Eu2Pd2Sn (P4/mbm) by PBE+U -> calculated band gap on the k-point mesh, which may exceed the true gap (0 if below 0.1 eV) 0.00 eV